DFT results

r2SCAN+rVV10 gives one N atom on free-standing graphene with a 21.8° tilt boundary of pentagons and heptagons (where it lands) (remark: bonds of the sheet break open) a distance from the sheet's mid-plane of 1.04 Å, a Bader charge of N of -1.14 e, a magnetic moment in the PAW sphere of N of 0.41 μB, a shortest distance from the guest N to the sheet's C of 1.35 Å, a largest displacement of an atom of the sheet of 1.06 Å and a net spin moment of 1 μB.
PW6B95-D3(BJ)//ωB97X-D3(BJ) predicts that the reactant complex of the gas-phase ligand exchange Ti(N(CH3)2)2Cl2 + SiH3N(CH3)2 → Ti(N(CH3)2)3Cl + SiH3Cl (singlet) (remark: not checked against measurements) has an enthalpy at 298 K relative to the separated reactants of -33.9 kJ/mol.
DFT-PBEsol gives the band of the Zr-O stretch of O bonded to Mo and Zr (mixed with the antisymmetric Zr-O stretch of O bonded to Mo and three Zr; Mo-O stretch of O bonded to Mo and three Zr; one mode per cell) at the reacting site after the step O-H* + MoO2Cl2 → O-MoO2Cl* + HCl on hydroxylated monoclinic ZrO2(-111) slab carrying 4.5 bridging OH groups per square nanometer (1.3 nm² cell) (remark: the product may have lower forms) a mean length of the stretching bonds of 2.227 Å.
LC-ωPBE-D3(BJ)/SMD//B3LYP-D4 gives the aqueous cleavage of the Si-O bond of Si(OSiH3)2F-OSiH3 (a cluster model of SiO2) by H3PO4 with H3O⁺ (3 further explicit waters, etchant at 1 mol/L, its parts already together, associative path) (remark: this method missed its lab check) a Gibbs energy of the reactant complex relative to the separated reactants (25 °C) of 25.4 kJ/mol, a Gibbs energy of the first transition state relative to the separated reactants (Si-O forms, 25 °C) of 61.0 kJ/mol, a Gibbs energy of the first intermediate relative to the separated reactants (adduct, 25 °C) of 48.6 kJ/mol, a Gibbs energy of the second transition state relative to the separated reactants (H transfer, 25 °C) of 57.7 kJ/mol and a Gibbs energy of the third transition state relative to the separated reactants (Si-O breaks, 25 °C) of 66.3 kJ/mol.